Computed values

scalar-relativistic CCSD(T) predicts that an isolated neutral Nb–Bi atom pair (unrestricted formalism, lowest electronic state obtained) (remark: less sure, as one determinant describes the pair poorly; unlike r2SCAN's) has a twice the total spin projection (2S_z) at 1.5 Å of 2.
RPBE ΔSCF on r²SCAN+rVV10 geometries gives an N atom (bonded to H, C and N, and to Ru of the surface) of intact adsorbed 1,2,4-triazole on clean (0001) surface of ruthenium (θ = 0.99 nm⁻²) (remark: its lab check passed, but had no case like this) a N 1s core-level binding energy relative to E_F (calibrated against one experimental peak) of 400.61 eV.
HSE06-D3(BJ)//r²SCAN+rVV10 gives the reaction BH3(g) + H* → BH2* + H2(g) (exchange with a surface group; the two bonds swap partners) at a surface Si atom that is rebonded to a step on H-covered Si(001)-2×1 with rebonded SB steps (4.73 nm² cell) (remark: not checked against measurements) a reactant adsorption energy (negative if bound) of -0.90 eV.
PBE0-D3(BJ)/SMD//B3LYP-D4 gives the aqueous cleavage of the Si-N bond of Si(OH)3-NH2 (a cluster model of silicon nitride) by HF (3 further explicit waters, etchant at 1 mol/L, associative path) (remark: this method missed its lab check; ωB97M-V's Si-N barriers are far below those from measured etch rates) a largest free energy barrier at 25 °C measured from the reactants or any preceding minimum of 21.2 kJ/mol and a log10 of the Eyring rate constant per bond (s⁻¹) at 25 °C and 1 M etchant of 9.1.
rev-vdW-DF2 gives one Ga atom on free-standing pristine monolayer 1H-TaS2 (where it lands, in a periodic sheet of 48 atoms) a Φ (atom side) of 5.59 eV.
HSE06 on r²SCAN geometries predicts that rhombohedral InGaZnO₄ (R3m) with Be substituting for 25% of the Zn (3.1×10²¹ dopants per cm³) (crystal with separate Ga and Zn layers, neutral dopants in a periodic supercell, undoped r2SCAN lattice parameters, without SOC) (remark: not checked against measurements) has a root-mean-square matrix element for electron scattering by dopants, multiplied by the cell volume, at wavevector transfer 1.12 Å⁻¹ and 2.69 eV from the band edge of 18 eV Å³.
r²SCAN+rVV10//rev-vdW-DF2 predicts that the reaction Ir(EtCp)(cod)* → Ir(EtCp)* + cod* on Ir(111) precovered with 7.4 O per nm² (1.61 nm² cell, cod: 1,5-cyclooctadiene) (remark: the same calculation in rev-vdW-DF2 missed its lab check on clean surfaces' barriers; includes a transfer of charge that depends on the cell, and is probably overstated; DFT didn't follow the whole path) has a forward activation barrier from the adsorbed reactant of 1.90 eV.
r²SCAN-D4//ωB97X-D3(BJ) gives gaseous TaOF2 (name: difluorooxotantalum) (remark: not checked against measurements) a first vertical ionization energy of 9.59 eV, an IP_ad of 8.96 eV, a VEA of 1.60 eV, an electron affinity E(optimized neutral) − E(optimized anion) of 1.61 eV and a vertical detachment energy (VDE) of the anion of 1.70 eV.